Calculated properties

At the SevenNet-0 (machine-learned potential) level, PtNbSSe<sub>3</sub> (P3m1) (remark: doubtful: it includes the strain energy of another functional's geometry) shows a heat of formation of -0.61 eV atom⁻¹.

According to PET-MAD-S 1.6+D3(BJ) (machine-learned potential), BiSbSe<sub>2</sub>Te (R3m) has a heat of formation of -0.34 eV atom⁻¹.